{"compound": "HgCo2Ti", "space_group": "#225", "system": "constrained to the TiCo2Sn lattice", "method": "DFT-LDA", "net magnetic moment [μB per atom]": 0.00}
{"compound": "VZrS4", "space_group": "#164", "system": "biaxially strained by -0.5% in the (0001) plane", "method": "PBE+D3(BJ)", "net magnetic moment [μB per atom]": 0.17}